Simulation summary

crystal & symmetry & case & theory & net magnetic moment [μB/atom] \\
\hline
NbRu2Fe & P4/mmm, No. 123 & - & HSE06 & 1.15 \\
ScMnSi & - & (100) film, about 8 Å thick (on the ordered crystal's own axes), with Fe for the outermost Mn & rVV10 & 0.61 \\
Fe5Co3Pd2 & P4/mmm, No. 123 & (101) slab, slab thickness = 5.4 Å & r2SCAN & 2.16 \\
TaMnRh6 & P4/mmm, No. 123 & - & r2SCAN+rVV10 & 0.46 \\
Fe4Pd4Ni & I4/mmm & - & SOGGA & 1.51 \\
HoCd2 & P6/mmm, No. 191 & - & r2SCAN & 1.36 \\
Ba3Cu2O5 & - & slab model of the (010) surface, thickness: approx. 8 Å, indexing: ordered cell, substitution: Sr for outermost Ba & HSEsol & 0.10 \\
Er3GaO & Pm-3m & - & HSE06 & 1.84 \\